Simulation summary

With PBEsol on HSE06 geometries, we obtain for the Hf-vacancy pair ($\mathrm{Hf_{La}}$–$\mathrm{Vac_{O}}$) in hexagonal lanthanum sesquioxide (charge 0, spin 1/2, on the O site with 4 La at a mean 2.39 Å, about Cs symmetry, nucleus: O with 1 Hf at 2.04 Å and 3 La at 2.38 to 2.47 Å, 2.45 Å from the atom with the most spin, mean of 2 alike) (remark: this charge is never the stable one; the sign means little, as η is near 1) a ¹⁷O quadrupolar coupling constant C$_{Q}$ of 0.64 MHz.
Calculations on the N-P pair ($\mathrm{N_{O}}$–$\mathrm{P_{Ge}}$) in α-quartz germanium(IV) oxide (P3$_{1}$21) (C1 geometry, q = 0) with HSE06 at r2SCAN's lattice yield a length of the defect's P-N bond of 1.536 Å.
With PBEsol on HSE06 geometries, we obtain for the Ca-F pair ($\mathrm{Ca_{Ga}}$–$\mathrm{F_{i}}$) in wurtzite gallium mononitride (charge -1, spin 1/2, about C1 symmetry, nucleus: Ca with 1 F at 2.19 Å and 4 N at 2.22 to 2.40 Å, part of the defect, 2.4 Å from the atom with the most spin) (remark: the isotropic part lacks core polarization) a ⁴³Ca Fermi-contact hyperfine constant of 2.86 MHz and an anisotropic ⁴³Ca hyperfine constant b (A∥ = a + 2b) of -4.22 MHz.
Calculations on the Y-H pair ($\mathrm{Y_{Hf}}$–$\mathrm{H_{i}}$) in monoclinic hafnium(IV) oxide (P2$_{1}$/c) (total magnetization (μB): 1 for q = +1, 0 for q = 0) with HISS (remark: the host also self-traps holes; such values missed their lab check) yield a vertical valence-band-to-defect transition energy, initial charge +1 of 2.29 eV.
With rev-vdW-DF2, we obtain for the reaction Si3H8* → SiH3SiH2* + SiH3* on Ru/Si-terminated CsCl-type RuSi(110) precovered with 14.4 Si per nm² (0.97 nm² cell) (remark: not checked against measurements; the surface itself rearranges) a reaction energy with each species adsorbed separately of -0.54 eV.
With transition-state theory on RPBE//r2SCAN+rVV10, we obtain for the ligand transfer F* + Hacac → acac* + HF, which hands acac to a top Ba atom (originally bonded to 7 F) on BaF2(111) (1.48 nm² cell) (remark: r2SCAN+rVV10 missed its lab check on barriers; a lower path may exist; the products lie above the transition state) a log10(rate/s⁻¹) per free site, from the gas at 1 Torr and 150 °C of -12.0, a log10(rate/s⁻¹) per free site, from the gas at 1 Torr and 250 °C of -9.5 and a log10(rate/s⁻¹) per free site, from the gas at 1 Torr and 350 °C of -7.8.
With PBEsol ΔSCF on r2SCAN+rVV10 geometries, we obtain for a Si atom (in a molecule with no bond to the surface; bonded to N and 3 C; one of 2 alike) of intact adsorbed SiMe3(NHSiMe3) on α-Al$_{2}$O$_{3}$ (0001) (hydroxylated, bridging OH: 15.3 nm⁻²) (at a coverage of 0.73/nm²) (remark: not checked against measurements) a Si 2p3/2 XPS binding-energy shift relative to Si bonded to N and 3 C in SiMe3(NHSiMe3) vapour of -1.00 eV.
With LAK with a full core hole on r2SCAN geometries, we obtain for an O atom (neighbours Ga at 1.84 Å (which has 5 O), Ga at 1.87 Å (4 O), Ga at 1.97 Å (6 O)) in a-In-Ga-O (cation ratio In:Ga = 1:5) (non-defective cell, melt-quench realization 8, spectrum broadened by 1 eV, photon energies calibrated using the experimental ZnO peak) (remark: such values missed their lab check; a learned potential made the glass) an oxygen K-edge XAS onset (0.25 Mb cross-section threshold) of 533.07 eV, a center of gravity of the O K-edge absorption from 528 to 548 eV of 538.88 eV, an O K-edge NEXAFS peak position (1st of 2) of 535.0 eV and an O K-edge XAS peak position (peak 2 of 2) of 538.3 eV.
With r2SCAN molecular dynamics, we obtain for the recoil ejection of Cl from the surface of H-terminated Si$_{0.5}$Ge$_{0.5}$(100)-(2×1) (one H per dimer atom) after addition of 4.9 HCl per nm² (kick along the outward normal to the Cl atom, which has 1 Cl-Si bond to the surface and is outermost, 1.22 nm² cell at 0 K, one trajectory after a recoil of 4.294 eV, the departing fragment being the kicked atoms with any ligands that hung on them, less any that have broken away) a maximum decelerating force on the outgoing fragment of 2.71 eV/Å and a fragment rise at F$_{max}$ of 1.71 Å.
Calculations on the gas-phase dissociative electron attachment e⁻ + SnEtCl3 → SnEtCl2 + Cl⁻ with CCSD(T)//ωB97X-D3(BJ) (remark: not checked against measurements) yield a thermodynamic energy threshold E$_{thr}$ at 0 K of 0.24 eV.
Calculations on the etch step *RhF3 + *F → RhF4(g) (the Rh is an adatom, and takes F from the terrace) on Rh(111) with a terrace F coverage of 1.0 nm⁻² (0.99 nm² slab cell) with RPBE//r2SCAN+rVV10 (remark: not checked against measurements; a higher saddle may lie on the way; its electronic state is in doubt; r2SCAN+rVV10's magnetism here may be an artefact; the open-shell product is less sure) yield a maximum energy climb along the path through desorption, from any state to a later one of 2.25 eV.
Calculations on a Cl atom (bonded to Si; one of 5 alike) of intact adsorbed Si2Cl6 on β-Si$_{3}$N$_{4}$(0001) (6.0 OH/nm², 6.0 NH/nm²) (at a coverage of 0.67/nm²) with r2SCAN on r2SCAN+rVV10 geometries (remark: the surface is metastable, as it has a lower form; partly dissociated, with a bond stretched by over 18%; a bond of the surface opens) yield a net Bader charge of the chlorine atom in the ground state of -0.73 e, a Cl Bader charge (core-hole state, incl. hole charge) of 0.02 e, a number of electrons gained by the adsorbate on core-hole formation from Bader analysis, which overestimates the charge transfer of 0.08 and a range (max − min) of Cl 2p3/2 shifts over like atoms in the initial-state approximation of 0.52 eV.
With r2SCAN, we obtain for a Ga atom (bonded to 4 O; 2.78 Å from the defect) at interstitial H (charge -1; as H on metal; nearest metals Ga at 1.6 Å, In at 2.1 Å, Ga at 2.8 Å, Ga at 2.8 Å and Ga at 2.8 Å) in amorphous In-Ga oxide (In:Ga = 1:2) (remark: not checked against measurements; a learned potential made the glass; usually not the lowest form at this charge; without the cell's charged background, about 0.2 eV higher per unit of positive charge; with the core hole its sign may differ) an initial-state ΔBE(Ga 1s) vs. the Ga mean in the defect-free film of 0.20 eV and a Ga 1s BE shift (initial state only, same atom, defective minus pristine) of -0.15 eV.
With PBEsol ΔSCF on r2SCAN+rVV10 geometries, we obtain for an N atom (in C9H17HfN2; bonded to 2 C and Hf) of the adsorbed product of the step HfCp(NMe2)3 → Hf(C5H5)(NMe2)2* + NMe2* on bare Si(100), with buckled dimers (p(2×2)) (coverage 0.85 per nm²) (remark: not checked against measurements; the product may have lower forms) a core-level N 1s binding-energy shift relative to N bonded to 2 C and Hf in gaseous HfCp(NMe2)3, a mean over 3 such atoms of 0.51 eV.
With PBEsol with a finer k-mesh on r2SCAN+rVV10 geometries, we obtain for a shorted capacitor of tetragonal (P4mm) PbTiO3 (001) between Fe(001) electrodes (17 cation planes thick, ending in PbO, bcc Fe strained to fit the film, abrupt single-domain model) (remark: the same calculation in HSE06 missed its lab check; carriers spilled into the film in r2SCAN+rVV10, so barriers and fields reflect a pinned band edge, not the interface; electrons in the film probably pin an interface's barrier) an electron Schottky barrier height with polarization pointing away from the interface of 0.55 eV, an electron SBH at the interface on the head side of the polarization vector of -0.02 eV, a φ$_{Bp}$ at the interface where P points from the electrode into the film of 1.12 eV and a hole injection barrier at the electrode to which the polarization points of 1.69 eV.
Calculations on an extra copper atom in an interstitial position near the (001) Si/SiO$_{2}$ boundary (atomistic model 2) (2.7 Å into the Si from interface 1, bonded to 1 O + 6 Si at charge +1, bonded to 1 O + 1 Si at charge -1, Fermi level at the VBM of Si, against fcc Cu) with HISS (remark: one site in one model; includes a wider rearrangement of the stack; its depth differs with its charge; a hybrid's energy for a metal is a doubtful reference; not checked against measurements) yield a ΔH$_{f}$ (q = -1) of 2.88 eV.